Simulation summary

formula, symmetry, method, net magnetic moment [μB/atom]
TaW4, I4/m, r2SCAN, 0.00
Sb2O3, Cc, r2SCAN+rVV10, 0.00
Cu3ZrSe4, P-43m, PBEsol, 0.00
Na2BeI4, Pnma, r2SCAN+rVV10, 0.00
RhPdAl2, P4/mmm, r2SCAN, 0.00
KSnVO4, Cmcm, r2SCAN+rVV10, 0.00
Li2NiO3, C2/m, r2SCAN, 0.00
AcGe, Cmcm, r2SCAN, 0.24
Ba3Ti2O7, Fmm2, r2SCAN, 0.00
Mg2PBr, R-3m, r2SCAN, 0.00
orthorhombic CsPbCl3, Pnma, r2SCAN, 0.00
full-Heusler LuNi2Sn, -, r2SCAN+rVV10, 0.00
BiAlWO6, P3, r2SCAN, 0.00
MoAlB MAB phase, Cmcm, r2SCAN+rVV10, 0.00
Zr2TiTaP2, Immm, r2SCAN, 0.00
Ni4MnO5, R-3m, r2SCAN+U, 0.00